First-principles data

Q: What does DFT-r2SCAN give for Mo substituting for Al at the Σ5 (210)[001] symmetric tilt grain boundary in L12 Al3Sc (0.89 solute atoms per nm²)?
A: The min. Mo-Al interatomic distance, d_min is 2.66 Å, the min. Mo-Sc interatomic distance, d_min is 2.93 Å and the grain boundary expansion relative to the clean boundary, measured along the boundary normal is -0.02 Å.

Task: estimate the HSE06 on r2SCAN geometries result for an O atom (bonded to 3 In and 1 Ga at 1.83 to 2.35 Å) in amorphous InGaZnO4 of low density (5.24 g/cm³) (defect-free, quenched sample 7) (remark: such values missed their lab check; a learned potential made the glass).
Answer: ¹⁷O C_Q -2.93 MHz

Task: estimate the one-shot HSE06 on r2SCAN+rVV10 orbitals and geometries result for a freestanding (001)-oriented antipolar Pbca ZrO2 thin film with a thickness of 6 cation layers (H2O adsorbed on both surfaces at 5 per 53 Å² each, indexed to lattice parameters 10.1, 5.3 and 5.1 Å) (remark: not checked against measurements).
Answer: energy with respect to the bulk monoclinic (P21/c) phase and isolated H2O at 0 K -11.7 meV per cation and polymorph energy of the bulk from which the slab was cut, measured from the monoclinic (P21/c) bulk 54.5 meV per cation

Q: What does PBEsol on rescaled r2SCAN geometries give for one hydrogen atom introduced into the amorphous Ir45Ta55 structure (averaged over supercells, no ZPE correction) (remark: the same calculation in r2SCAN missed its lab check on diffusion barriers; for H in metallic glasses such barriers are mostly above the measured ones; a learned potential made the glass)?
A: The activation energy for permeation per atom relative to H2 gas is 0.38 eV and the diffusion energy barrier is 0.94 eV.

Task: estimate the DD-PBE0 on HSE06 geometries result for chromium replacing gallium (Cr_Ga) in gallium mononitride (charge +1, spin 1, about C3v symmetry, nucleus: Ga with 4 N at 1.93 to 1.99 Å, 3.2 Å from the atom with the most spin, mean of 6 alike).
Answer: ⁶⁹Ga quadrupolar coupling constant C_Q 15.0 MHz and ∫(ρ↑ − ρ↓) dV over the atom's Voronoi cell 0.007 electrons

Task: estimate the r2SCAN-D4//ωB97X-D3(BJ) result for free-electron attachment to vapor-phase CF3CF=CHF with dissociation into CF3CCHF and F⁻ (parent molecule: (Z)-1,2,3,3,3-pentafluoropropene) (remark: not checked against measurements).
Answer: thermodynamic threshold energy at 0 K 1.78 eV

Q: What does optB86b-vdW on r2SCAN geometries give for tungsten diffusing by the vacancy mechanism in titanium disilicide (space group Fddd) (substituting for Ti, as a complex with a vacant Ti site, axes ordered a < b < c) (remark: not checked against measurements)?
A: The vacancy–solute binding energy, positive for attraction is 0.10 eV.

Task: estimate the rev-vdW-DF2 on r2SCAN+rVV10 geometries result for an isolated Pd atom on suspended defect-free graphene, strained 6% biaxially in tension (remark: not checked against measurements).
Answer: penetration barrier through the sheet from the landing site 5.66 eV

Q: What does r2SCAN+rVV10 give for a surface O atom (bonded to H and Ga, and to Ga of the adsorbate; donating an H bond to O; 0.4 Å below the adsorbate-free surface's top heavy atom; one of 2 alike) beside the adsorbed product of the step (O)2GaEt* + H2O → (O)2Ga(OH)* + C2H6 (earlier: GaEt3 binds at O-H and loses Et as C2H6, then the grafted group loses Et as C2H6 to another O-H) on OH-covered β-Ga2O3(010) (terminal hydroxyl density 5.8 nm⁻², bridging hydroxyl density 5.8 nm⁻²) (areal coverage of 0.73 per square nanometer) (remark: the product may have lower forms)?
A: The O–H bond length is 0.97 Å, the O–Ga bond length is 1.92 Å, the interatomic distance of the O-Ga bond (substrate to adsorbate) is 1.97 Å and the d(H···O) of the donated H-bond is 2.02 Å.

Task: estimate the r2SCAN on HSE06 geometries result for a zinc vacancy defect (Vac_Zn) in zinc monoxide (charge +1, spin 3/2, about C3v symmetry, nucleus: Zn with 4 O at 1.94 to 2.00 Å, 2.0 Å from the atom with the most spin, mean of 6 alike) (remark: the isotropic part lacks core polarization).
Answer: ⁶⁷Zn isotropic hyperfine interaction A_iso -6.87 MHz and axial component (A∥ − A_iso)/2 of the ⁶⁷Zn hyperfine tensor -0.67 MHz

Task: estimate the r2SCAN+rVV10 result for wz-GaN with a cation-site In concentration of 8.33% ((0001) layer biaxially strained by -1%, one quasi-random Ga44In4N48 structure, one polar domain) (remark: not checked against measurements).
Answer: e33 0.73 C/m2, e31 -0.56 C/m2, e15 -0.38 C/m2 and clamped-film piezoelectric coefficient e31,f -0.75 C/m2

Q: What does r2SCAN+rVV10//rev-vdW-DF2 give for MoO2(C2H4)Cl adsorbed on Mo(110) (remark: the same calculation in rev-vdW-DF2 missed its lab check)?
A: The E_form (ref. Mo(s), CH4(g), HCl(g), H2O(g), H2(g)) is -3.20 eV.

Q: What does DFT-r2SCAN give for one impact of a neutral 25 eV Ar atom on bare W(110) surface (θ_i = 0° from the normal, aim point 0.1 Å off the topmost W, impact parameter b = 0.10 Å (top W) and 1.48 Å (W, 2.1 Å deep), T_slab = 0 K, at peak projectile force F_max) (remark: not checked against measurements; one trajectory, not a mean)?
A: The E_pot relative to the resting slab plus the isolated projectile is 21.42 eV.

Task: estimate the rev-vdW-DF2 result for an ordered monolayer of the carboxylic acid C11H5F17O2 (R-COOH → RCOO* + H*, R = 1H,1H,2H,2H-perfluorodecyl, H* on a surface anion) on bare Cu2O(111) (3.23 molecules per nm², 1 per cell) (remark: this kind of calculation missed its lab check; a non-stoichiometric surface may be more stable; includes a rearrangement of the surface).
Answer: adlayer thickness from the outermost atom of the uncoated surface to that of the adsorbates, disregarding hydrogen 13.6 Å

Q: What does r2SCAN+rVV10 give for 1,2,4-triazole adsorbed on bare Cu(111) surface (0.88 nm² periodic slab model)?
A: The change in surface dipole moment per simulation cell upon adsorption (positive when its positive end faces outward) is 0.33 e Å, the ΔΦ is -0.66 eV, the zero-point energy correction to the adsorption energy is 0.02 eV and the harmonic ΔS of adsorption at 250 °C and 1 bar is -158 J/(mol K).

Task: estimate the DD-r2SCAN result for a molybdenum interstitial (Mo_i) in baddeleyite-type hafnium(IV) oxide (ground-state configuration in each charge state) (remark: the supercell may bias an open shell's anisotropy; not checked against measurements).
Answer: minimum eigenvalue of the elastic dipole tensor P(q = +1), electron chemical potential at the VBM (positive for a defect that expands the host) 13.1 eV, intermediate principal value of the force dipole tensor (elastic dipole, positive for dilation of the crystal) in the +1 charge state, E_F at the valence band top 16.9 eV and maximum eigenvalue of the elastic dipole tensor P_ij for q = +1 and E_F = E_VBM (positive = expansive) 26.9 eV

Task: estimate the unimolecular rate theory on CCSD(T)//PBE0-D3(BJ) result for gaseous AlH(CH3)F (p = 10 Pa, p(N2) = 100 Pa) (remark: the same calculation in ωB97M-V missed its lab check on main-group rates).
Answer: log10 of an upper bound on the total one-step unimolecular decomposition rate in s⁻¹ at 100 °C -30.7, log10 of an upper bound on the total one-step unimolecular decomposition rate in s⁻¹ at 200 °C -20.9, log10 of an upper bound on the total one-step unimolecular decomposition rate in s⁻¹ at 300 °C -14.6, log10 of an upper bound on the total one-step unimolecular decomposition rate in s⁻¹ at 400 °C -10.1 and conservative (lower-bound) decomposition temperature, total one-step unimolecular rate of 0.01 s⁻¹ 740 °C

Task: estimate the ωB97M-V//ωB97X-D3(BJ) result for the gas-phase dissociation SF2⁺ → SF + F⁺ (remark: not checked against measurements).
Answer: 0 K dissociation energy 11.33 eV

Task: estimate the r2SCAN+rVV10 result for single Y atom on unsupported 1H-phase MoS2 monolayer with a pore left by removing one Mo and its full shell of six S (at the energy maximum along the penetration reaction coordinate) (remark: the spin state depends on the k-mesh).
Answer: Hirshfeld atomic spin moment, Y 0.08 Bohr magnetons and total spin magnetic moment 1 Bohr magnetons

Q: What does HSE06 on r2SCAN geometries give for an In atom (bonded to 6 O; to 5 O without the defect; 2.66 Å from the defect) at interstitial H (charge -1; as a hydroxyl; nearest metals Zn at 2.6 Å, In at 2.7 Å, In at 2.8 Å, In at 3.0 Å and Ga at 3.2 Å) in amorphous indium gallium zinc oxide with an atomic ratio of In:Ga:Zn = 2:2:1 (remark: such values missed their lab check, which had only other elements; a learned potential made the glass; metals trap two of the electrons, and in HSE06 such forms are almost never as stable as charge +1; includes a lasting rearrangement of the glass)?
A: The ¹¹⁵In C_Q is -167 MHz.

Task: estimate the transition-state theory on RPBE//r2SCAN+rVV10 result for the reaction NH3(g) → NH2* + H* (dissociative adsorption) at neighbouring atoms of two dimers in one row (bare Ge and bare Ge) on adsorbate-free Si(001)-(2×1) (2.36 nm² simulation cell) (remark: r2SCAN+rVV10 missed its lab check on barriers; a state with two lone dangling bonds may have a lower, spin-polarized form).
Answer: log₁₀ of the rate of crossing the barrier from the gas, per free site, in s⁻¹, at p = 1 Torr and T = 400 °C -1.9, log₁₀ of the rate of crossing the barrier from the gas, per free site, in s⁻¹, at p = 1 Torr and T = 600 °C -1.0, log₁₀ of the rate of crossing the barrier from the gas, per free site, in s⁻¹, at p = 1 Torr and T = 800 °C -0.3 and log₁₀ of the rate of crossing the barrier from the gas, per free site, in s⁻¹, at p = 1 Torr and T = 1000 °C 0.1

Task: estimate the RPBE result for an oxygen interstitial (O_i) in diplatinum silicide (space group I4/mmm) (remark: not checked against measurements).
Answer: ΔE_f relative to the most stable O site (Pt-rich limit set by E_f = 0 for a native defect) 0.34 eV, ΔE_f relative to the most stable O site (Si-rich limit set by E_f = 0 for a native defect) 1.72 eV and ΔE_f relative to the most stable O site (midpoint chemical potentials) 1.03 eV

Task: estimate the DFT (LDA) result for Hf0.5Zr0.5O2:Al (Pca2₁, 6.25% cation-site substitution, 1.56% of O sites vacant for charge balance) ((111)-oriented film, ε = -1% (biaxial), one Hf15Zr15Al2O63 special quasirandom structure, monodomain, x1 along the long cell axis, x3 along P referenced to fluorite) (remark: not checked against measurements).
Answer: e33 -1.87 C/m2, e31 -1.07 C/m2, e32 -1.74 C/m2, e15 -0.13 C/m2 and e24 0.88 C/m2

Task: estimate the LAK on r2SCAN geometries result for an O atom (bonded to 2 In and 1 Ga; 3.84 Å from the defect) at interstitial H (charge -1; as a hydroxyl; nearest metals Ga at 2.4 Å, Ga at 2.5 Å, In at 2.6 Å, Zn at 3.0 Å and In at 3.1 Å) in amorphous indium gallium zinc oxide with an atomic ratio of In:Ga:Zn = 5:1:3 (remark: such values missed their lab check; a learned potential made the glass; it may ionize in a larger cell; metals trap two of the electrons, and in HSE06 such forms are almost never as stable as charge +1; includes a lasting rearrangement of the glass).
Answer: ¹⁷O C_Q 5.01 MHz